We ran r2SCAN on neutral Pt on the Ag site (PtAg) in AgPt7 in Fm-3m (periodic cell with 32 atoms) and found that its average outward displacement of the defect's nearest neighbors is -0.010 Å and its maximum host-atom displacement is 0.010 Å.
When Ag4Au4Pt in I4/mmm is calculated with EAM (force field), the mean atomic volume is 16.5 Å^3/atom.
When the AuFeSr2O6(11-20) surface in R-3 (8.4 Å thick) is calculated with r2SCAN (remark: not the ground state), the density of states within about 0.2 eV of the Fermi energy is 0.262 states/eV per atom, the DOS spin polarization near E_F is 93.37 % and the highest spin moment of any atom is 2.808 μ_B.
We ran mBEEF on InAlZn2N2O2 in Pc (remark: doubtful: it includes the strain energy of another functional's geometry) and found that its ΔH_mix relative to ZnAlNO (Pca21) and ZnInNO (Pca21) is 33.91 meV atom⁻¹.
When Mo at the Ta position (MoTa) in BiTa3K4O12 in Im-3m (1 in every 6 substituted) is calculated with r²SCAN+D3(BJ)-ATM (remark: doubtful), the theoretical widest gap in the density of states around E_F is 0.419 eV.
We ran HSEsol on a slab model of the (101) surface of AgTi (≈14 Å thick, Ag → Au substitution at the outermost Ag sites) and found that its work function is 4.46 eV.
We ran r2SCAN on Au at the Cu position (AuCu) in Cu2LaSb2Se2O4 in I4/mmm (1 in every 8 substituted) and found that its density of states within about 0.4 eV of the Fermi energy is 0.256 states/eV per atom.
We ran r2SCAN on an ultrathin sheet of O3-cobalt dioxide (thickness of 2 layers) and found that its work function is 8.02 eV.
We ran r2SCAN on ScZrNi2 in Fm-3m and found that its mean atomic volume is 16.0 Å^3/atom.
When the Sr2PbO4-type cadmium stannate(010) surface (9.9 Å thick) is calculated with vdW-DF3-opt2, the valence band maximum below the vacuum level is 6.07 eV.
When Bi at the Te position (BiTe) (site 1 of 5) in Zn7Se2Te5 in Cm (1 in every 15 substituted) is calculated with r²SCAN+SOC, the theoretical HOMO-LUMO gap is 0.000 eV.
We ran r2SCAN on the neutral Cu vacancy (VCu) (site 1 of 3) in Cu6Pt in R-3m (periodic cell with 28 atoms) and found that its density of states within about 0.4 eV of the Fermi energy is 0.307 states/eV per atom.